Within LDA, the (001) surface of clinopyroxene CaZnGe2O6 (space group C2/c) (5.2 Å film) is found to have an E_vac − E_CBM of 4.50 eV.

Within HSE, a neutral vacant Se site (Va_Se) (next to 3 In) in a sheet of InSe2 (24-atom host supercell) (remark: doubtful) is found to have an E_vac − E_CBM of 6.11 eV.

Li2RbF3(100) (space group I4/mmm) (5.8 Å thick film) was studied in GGA-PBEsol, where its E_vac − E_CBM equals 1.03 eV.

Within HSEsol, a sheet of La2SnI2 (space group P-3m1) (1 layer) is found to have an E_vac − E_CBM of 4.21 eV.